Calculations on Al on Hf's site next to interstitial Cu in monoclinic HfO2 (P21/c) (charge +1, spin 1/2, about C1 symmetry, nucleus: Cu with 5 O at 1.90 to 2.30 Å, 1 Al at 2.49 Å and 1 Hf at 2.69 Å, part of the defect and with the most spin) with HSE06 (remark: not checked against measurements) yield a ⁶³Cu quadrupole coupling constant C<sub>Q</sub> of 52.5 MHz and an EFG asymmetry parameter η of 0.10. With PBEsol on HSE06 geometries, we obtain for a scandium–lanthanum defect pair (Sc<sub>Zr</sub>–La<sub>Zr</sub>) in monoclinic ZrO<sub>2</sub> (charge -1, spin 1/2, about C1 symmetry, nucleus: Zr with 7 O at 2.06 to 2.23 Å, 3.11 Å from the atom with the most spin) (remark: this charge is never the stable one; the isotropic part is numerically unsure by about 3 MHz; the isotropic part lacks core polarization) an a<sub>iso</sub>(⁹¹Zr) of 4.74 MHz.